First-principles data

Sc2ZrAl (I4/mmm) by r2SCAN meta-GGA => heat of formation -0.2 eV/atom
B6 P1 Ru7 (P$\bar{6}$, hexagonal) by r2SCAN meta-GGA => heat of formation -0.4 eV/atom